DFT results

## SiF4 adsorbed on a bare NiAl(110) slab, coverage 1.08 per nm², intact
r²SCAN+rVV10 results
remark: partly dissociated, with a bond stretched by over 18%
deformation energy of the surface: 0.31 eV
distortion energy of the adsorbate, E_dist,ads: 5.27 eV
E_int between the deformed adsorbate and surface: -6.18 eV
nonlocal correlation contribution to the adsorption energy (dispersion): -0.30 eV
ZPE change on adsorption: -0.04 eV
ω_max of the adsorbate (harmonic): 928 cm-1

## AlMe3 adsorbed on bare Ge(111), with adatoms and rest atoms (2×2), coverage 0.60 per nm², intact
r²SCAN+rVV10 results
remark: at best metastable, as a reacted form is lower in r2SCAN+rVV10
deformation energy of the surface: 0.07 eV
distortion energy of the adsorbate, E_dist,ads: 0.30 eV
E_int between the deformed adsorbate and surface: -1.33 eV
nonlocal correlation contribution to the adsorption energy (dispersion): -0.30 eV

## InMe3 adsorbed on Si(110), with one H on each top Si atom, coverage 0.80 per nm², intact
r²SCAN+rVV10 results
deformation energy of the surface: 0.01 eV
distortion energy of the adsorbate, E_dist,ads: 0.02 eV
E_int between the deformed adsorbate and surface: -0.49 eV
nonlocal correlation contribution to the adsorption energy (dispersion): -0.27 eV

## atomic Br adsorbed on bare C54-TiSi2(001), coverage 0.64 per nm²
r²SCAN+rVV10 results
remark: the clean slab may have lower forms; the thin slab distorts; the surface is metastable, as it has a lower form; a bond of the surface opens
deformation energy of the surface: 0.31 eV
E_int between the deformed adsorbate and surface: -4.23 eV
nonlocal correlation contribution to the adsorption energy (dispersion): -0.19 eV
ZPE change on adsorption: 0.02 eV
ω_max of the adsorbate (harmonic): 119 cm-1

## Si(nPr)(OMe)3 adsorbed on TiN(111), with a full layer of O in the places of the next N, coverage 0.68 per nm², intact
r²SCAN+rVV10 results
remark: an idealized termination; a bond of the surface opens
deformation energy of the surface: 1.62 eV
distortion energy of the adsorbate, E_dist,ads: 0.40 eV
E_int between the deformed adsorbate and surface: -3.64 eV
nonlocal correlation contribution to the adsorption energy (dispersion): -0.53 eV

## SnCl4/α-cristobalite SiO2(101), single-silanol density 4.9 nm⁻², coverage 0.61 per nm², intact
r²SCAN+rVV10 results
deformation energy of the surface: 0.17 eV
distortion energy of the adsorbate, E_dist,ads: 0.33 eV
E_int between the deformed adsorbate and surface: -1.15 eV
nonlocal correlation contribution to the adsorption energy (dispersion): -0.30 eV
ZPE change on adsorption: 0.02 eV
ω_max of the adsorbate (harmonic): 385 cm-1

## WOCl4 on an amorphous Al2O3 film surface with [OH] = 7.2 nm⁻², coverage 0.90 per nm², intact
r²SCAN+rVV10 results
remark: one small patch, and a learned potential made the glass; the surface is metastable, as it has a lower form; a bond of the surface opens
deformation energy of the surface: 0.27 eV
distortion energy of the adsorbate, E_dist,ads: 0.37 eV
E_int between the deformed adsorbate and surface: -2.35 eV
nonlocal correlation contribution to the adsorption energy (dispersion): -0.46 eV
ZPE change on adsorption: 0.01 eV
ω_max of the adsorbate (harmonic): 1036 cm-1

## NH2 adsorbed on Ru(0001), with a quarter layer of O in hcp hollows (2×2), coverage 0.99 per nm², intact
r²SCAN+rVV10 results
deformation energy of the surface: 0.26 eV
distortion energy of the adsorbate, E_dist,ads: 0.03 eV
E_int between the deformed adsorbate and surface: -3.35 eV
nonlocal correlation contribution to the adsorption energy (dispersion): -0.20 eV
ZPE change on adsorption: 0.21 eV
ω_max of the adsorbate (harmonic): 3519 cm-1

## SiMe3(NHSiMe3) adsorbed on bare Cu(111), coverage 0.67 per nm², intact
r²SCAN+rVV10 results
deformation energy of the surface: 0.00 eV
distortion energy of the adsorbate, E_dist,ads: 0.05 eV
E_int between the deformed adsorbate and surface: -0.83 eV
nonlocal correlation contribution to the adsorption energy (dispersion): -0.58 eV

## Si(nPr)Cl3 adsorbed on Si0.5Ge0.5(100)-(2×1), with one H on each dimer atom, coverage 0.82 per nm², intact
r²SCAN+rVV10 results
remark: one random arrangement of the alloy
deformation energy of the surface: 0.01 eV
distortion energy of the adsorbate, E_dist,ads: 0.00 eV
E_int between the deformed adsorbate and surface: -0.42 eV
nonlocal correlation contribution to the adsorption energy (dispersion): -0.35 eV

## Br adatom on clean Ir(111), coverage 0.98 per nm²
r²SCAN+rVV10 results
deformation energy of the surface: 0.14 eV
E_int between the deformed adsorbate and surface: -3.29 eV
nonlocal correlation contribution to the adsorption energy (dispersion): -0.27 eV
ZPE change on adsorption: 0.02 eV
ω_max of the adsorbate (harmonic): 190 cm-1

## hexafluorobutadiene adsorbed on hydroxylated anatase TiO2(001), with 4.7 terminal OH per nm², coverage 0.78 per nm², intact
r²SCAN+rVV10 results
remark: the real surface's reconstruction is left out
deformation energy of the surface: 0.02 eV
distortion energy of the adsorbate, E_dist,ads: 0.01 eV
E_int between the deformed adsorbate and surface: -0.61 eV
nonlocal correlation contribution to the adsorption energy (dispersion): -0.35 eV